V3MnC2 in Pc, no. 7 by DFT-r2SCAN → magnetic moment 0.3 μB per atom
CaCoCrVSe6 in Cm, no. 8 by DFT-r2SCAN (remark: the magnetic order is undecided) → magnetic moment 0.4 μB per atom
FeZrO4 in P1, no. 1 by r2SCAN+U → E_form -2.6 eV atom⁻¹
Ba2HgAs2 in Ibam, no. 72 by HSE06 with spin-orbit coupling → calculated E_gap 0.7 eV